ωB97X-D3(BJ) gives the transition state for gas-phase addition of SiH4 to MoO2Cl2 to form Mo(SiH3O)(OH)Cl2 (reaction path with 2S+1 = 1) a r(H–Si) for the bond being broken of 1.79 Å, an order of the breaking hydrogen-silicon bond from Mayer analysis of 0.43, a r(H–O) for the bond being formed of 1.25 Å, a Mayer bond index for the forming H-O bond of 0.44, a r(Si–O) for the bond being formed of 1.98 Å and a Mayer bond index for the forming Si-O bond of 0.58.

ωB97X-D3(BJ) predicts that the transition state for gas-phase addition of SiH4 to MoO2I2 to form MoO(SiH3)(OH)I2 (reaction path with 2S+1 = 1) has a r(H–Si) for the bond being broken of 1.86 Å, an order of the breaking hydrogen-silicon bond from Mayer analysis of 0.27, a r(Mo–Si) for the bond being formed of 2.73 Å, a Mayer bond index for the forming Mo-Si bond of 0.65, a r(H–O) for the bond being formed of 1.29 Å and a Mayer bond index for the forming H-O bond of 0.38.

ωB97X-D3(BJ) gives the gas-phase silylation RhCl3 + SiH4 → Rh(SiH3)Cl2 + HCl a H–Si bond length (reacting bond, second reactant) of 1.48 Å and a Mayer bond index for the H-Si bond that reacts in the second reactant of 0.96.

ωB97X-D3(BJ) predicts that vapor-phase SiH4 addition to MoO2I2 producing Mo(SiH3O)(OH)I2 has a hydrogen–silicon distance across the broken bond in the product of 4.89 Å, a H-Si Mayer BO (cleaved bond, product) of 0.00, a distance between the newly bonded H and O atoms in the product of 0.97 Å, a Mayer bond index for the H-O bond formed in the product of 0.93, a distance between the newly bonded Si and O atoms in the product of 1.67 Å and a Mayer bond index for the Si-O bond formed in the product of 0.98.